First-principles data

* orthorhombic (Pca2_1) Hf0.5Zr0.5O2(001) ferroelectric capacitor with Ti-terminated TiN(111) electrodes at zero bias, 8 cation planes thick, ordered alloy, rock-salt TiN strained to fit the film, abrupt single-domain model, polarization counted from cubic fluorite, with Mo in place of the metal of the electrode's first plane at its top interface, polarized toward the top interface, at the interface that the polarization points away from: r2SCAN+rVV10 (remark: not checked against measurements) surface density of contacts between the film's Hf and the electrode's Ti 13.9 per nm², closest Hf(film)···Ti(electrode) contact 2.96 Å, average length of interfacial contacts between Hf atoms of the film and Ti atoms of the electrode 3.48 Å